{"compound": "V_O with added H near the a-SiO₂/a-InGaZnO₄ interface (model 2)", "system": "d_int = 5.7 Å (in a-SiO₂, from interface #1)", "method": "r²SCAN", "remark": "one site in one model; the passivant doesn't stay bonded at the defect; its depth differs with its charge; not checked against measurements", "H dissociation energy to interstitial H 5.0 Å into a-SiO₂, EF at the VBM of a-InGaZnO₄ [eV]": 0.69}